Calculated properties

formula & case & functional & remark & O 1s BE (vs. E$_{vac}$ of the adsorbate-free surface, one-point calibration to experiment) [eV] & O 1s chemical shift referenced to the substrate's own O 1s line [eV] \\
\hline
OH-terminated m-HfO$_2$(001) (7.6 bridging OH nm⁻²) & surface O atom (bonded to 2 Hf; 0.7 Å below the adsorbate-free surface's top heavy atom) beside the adsorbed product of the step O-H* + (O)2Hf(NEtMe)2* → (O)3Hf(NEtMe)* + HNEtMe (earlier: Hf(NEtMe)4 binds at O-H and loses NEtMe as HNEtMe, then the grafted group loses NEtMe as HNEtMe to another O-H), 0.95 nm⁻² coverage & HSE06 ΔSCF on r²SCAN+rVV10 geometries & its lab check passed, but had no case like this; the product may have lower forms & 534.61 & -0.70 \\
clean anatase TiO$_2$(101) surface & surface O atom (bonded to 2 Ti, and to Al of the adsorbate; level with the adsorbate-free surface's top heavy atom) beside intact adsorbed AlMe2Cl, 0.86 nm⁻² coverage & PBEsol ΔSCF on r²SCAN+rVV10 geometries & its lab check passed, but had no case like this & 536.10 & 0.43 \\
hydroxylated α-quartz SiO$_2$(0001) (9.7 geminal OH/nm²) & surface O atom (bonded to H and Si, and to S of the adsorbate; donating an H bond to O; 0.2 Å below the adsorbate-free surface's top heavy atom) beside adsorbed atomic S, 0.70 nm⁻² coverage & PBEsol ΔSCF on r²SCAN+rVV10 geometries & its lab check passed, but had no case like this; at best metastable, as a reacted form is lower & 539.48 & 1.50 \\
(0001)-oriented wurtzite-phase ZnO, surface-hydroxylated to 5.6 bridging OH groups/nm² & O atom (bonded to C, and to Zn of the surface; O-C 1.30 Å, O-surface Zn 2.07 Å) of intact adsorbed Mo(CO)6, 0.92 nm⁻² coverage & HSE06 ΔSCF on r²SCAN+rVV10 geometries & its lab check passed, but had no case like this; the slab has an unscreened polarization field; the slab's own field lowers the top's lines by roughly 0.2 eV against the substrate's; a bond of the surface opens & 533.84 & 0.73 \\